Simulation summary

Compound & Symmetry & Case & Method & Remark & Result \\
\hline
platinum dialuminide & Fm$\bar{3}$m, cubic & vacancy-assisted vanadium migration, Al-site substitutional–vacancy pair, vacancy also on the Al site & PBEsol on r2SCAN geometries & not checked against measurements; activation energies built on it missed their lab check & migration barrier (in all three dimensions) 1.01 eV; top of the highest hop in which the guest moves (above the lowest guest-vacancy pair) 1.01 eV \\
monoclinic (P21/c) HfO2 with S on 6.25% of the anion sites & - & stress-free, Hf32O60S4 cell & r2SCAN+rVV10 & - & mean Bader charge of Hf 2.69 e; mean Bader charge of O -1.36 e; mean Bader charge of S -1.17 e \\